Crystal & Symmetry & Functional & Result \\
\hline
rhombohedral Cr3 Ga1 Mn2 S8 & No. 166 & r2SCAN & first-order pressure coefficient of the electronic gap -21.9 meV/GPa; calculated V(dE_g/dV) 1.92 eV; calculated derivative of the smallest direct gap with respect to ln V 1.92 eV; slope of ln(magnetic moment) vs. ln(volume) 0.31; bulk modulus 87.7 GPa \\
tetragonal Co4 Ga5 Mn1 & No. 123 & r2SCAN & g(E$_{F}$) 0.36 per eV per atom \\